Computed values

HSE06 on r²SCAN+rVV10 geometries run on antipolar orthorhombic (Pbca) HfO2 with La on 12.5% of the cation sites and compensating vacancies on 3.12% of the O sites, with the dopants clustered on neighbouring sites, relaxed lattice, Hf₂₈La₄O₆₂ simulation cell (remark: not checked against measurements; the polar phase is strongly distorted) finished: shift of the highest occupied level from its position in the polar Pca2_1 phase, using anion alignment = 0.09 eV, conduction band minimum relative to that of the polar Pca21 phase (aligned at the anions) = -0.17 eV